Computed values

compound	space group	method	result
monoclinic AlLaO8Ta2	Cm, #8	r2SCAN	mean distance from Ta to its 5 nearest neighbours 1.956 Å
monoclinic NbO10SbTaV	Pm, #6	PBEsol	mean distance from Ta to its 5 nearest neighbours 1.922 Å; mean distance from Sb to its 5 nearest neighbours 1.950 Å
TaNb3O10	Pm	PBE	mean distance from Ta to its 5 nearest neighbours 1.938 Å; mean distance from Nb to its 5 nearest neighbours 1.939 Å